Simulation summary

hybrid DFT (HSE06) run on ordered Ta₀.₂₅Nb₀.₇₅Sn₂ (No. 89) finished: V/N = 22.1 Å³/atom
DFT (r2SCAN) run on GaBN₂ (No. 156), (112̄0) surface plane, 8.6 Å slab finished: E_surf = 0.58 J m⁻²
hybrid DFT (HSE06) run on PdPt₇Ge₃Si₅ (No. 6), V_{Si}⁰ center (site 3 of 5), pure-element reservoirs, 32-atom supercell (remark: doubtful: it includes the strain energy of another functional's geometry) finished: E_f = 1.26 eV
r2SCAN+rVV10 run on CoSc₂P (No. 38) finished: V/N = 16.3 Å³/atom
DFT (r2SCAN) run on CaRhN (P4/mmm) finished: enthalpy of formation = -0.72 eV atom⁻¹
PBEsol0 run on BaB6 (Pm-3m) finished: calculated max. energy gap near EF = 1.009 eV, calculated highest occupied to lowest unoccupied eigenvalue gap = 1.009 eV
DFT (r2SCAN) run on Sc₅Si₃ (No. 193), Ca_{Sc} center (8-fold site), 1 of 30 replaced finished: N(E) within ~0.4 eV of EF = 0.586 states/eV per atom
DFT-LDA run on RbO₂ (No. 15), (010) surface plane, 6.8 Å slab finished: N(E) within ~0.2 eV of EF = 1.403 states/eV per atom